Crystal, Symmetry, System, Functional, Remark, Result, experimental value
chromium oxide Cr6O11, P-1, -, r²SCAN+U+rVV10, -, shear modulus 117 GPa; Young's modulus 299 GPa, -
scheelite-type calcium molybdate, I4_1/a, -, r²SCAN+rVV10, -, bulk modulus 90 GPa, "bulk modulus 81.5 GPa (scheelite, 298 K, isothermal, K' fixed at 4, high-pressure X-ray diffraction)"
strontium fluoroberyllate, P2_1/c, -, derived from diffusion Monte Carlo on cohesion (with LDA's fixed nodes) and from the RPA on formation and cohesion (on r²SCAN's orbitals), -, shortfall of the RPA's cohesive energy 0.28 eV per atom, -
Al2TeS2, I41md, -, hybrid DFT (HSE06), -, calculated least direct gap 3.68 eV, -
Mg3SeS2, Cc, -, DFT (r2SCAN), -, volume 23.8 Å³/atom, -
manganese aluminum silicide MnAl2Si, P6_3/mmc, -, OFR2, -, density 4.21 g/cm³; states at Fermi level 0.42 per eV per atom, -
PZT 50/50, I4mm, (211) surface, DFT (r2SCAN), perhaps lowered by a distortion, surface energy 0.96 J/m2, -
vanadium nitride V3N2, R-3c, -, DFT (r2SCAN), -, volume 9.7 Å³/atom, -
thulium orthoferrite, Pnma, -, derived from the RPA on the spins' coupling (on r²SCAN+U's orbitals), -, lead of the best antiparallel order over parallel spins by the RPA 175 meV per magnetic atom, -
half-Heusler TiPtGe, F-43m, -, DFT (r2SCAN), -, density 9.97 g/cm³; energy above competing phases -235 meV/atom; cohesive energy 5.71 eV/atom, -
sodium orthoborate, P2_1/c, -, hybrid DFT (HSE06), -, calculated least direct gap 4.92 eV, -
Ca3C3Cl2, Cmcm, -, DFT (r2SCAN), -, shear modulus 27 GPa; Young's modulus 71 GPa, -